non-crystalline In–Ga–Zn oxide with [In]:[Ga]:[Zn] = 2:2:1, O atom (bonded to 1 In and 3 Ga; 3.74 Å from the defect) at interstitial H (charge +1; as a hydroxyl; nearest metals Ga at 2.3 Å, Ga at 2.5 Å, Ga at 2.5 Å, In at 2.6 Å and Zn at 3.0 Å)
functional: r²SCAN
remark: such values missed their lab check; a learned potential made the glass
¹⁷O quadrupole coupling constant (C_Q): 2.91 MHz
electric field gradient asymmetry parameter: 0.73

amorphous InGaZnO4 of low density (4.75 g/cm³), O atom (bonded to 2 In and 1 Ga; 1.81 Å from the defect) at interstitial H (charge -1; as a hydroxyl; nearest metals Ga at 2.4 Å, Ga at 2.5 Å, Zn at 2.5 Å, Zn at 3.2 Å and In at 3.4 Å)
functional: HSE06 on r2SCAN geometries
remark: such values missed their lab check; a learned potential made the glass; metals trap two of the electrons, and in HSE06 such forms are almost never as stable as charge +1; includes a lasting rearrangement of the glass; the sign means little, as η is near 1
¹⁷O quadrupole coupling constant (C_Q): 2.89 MHz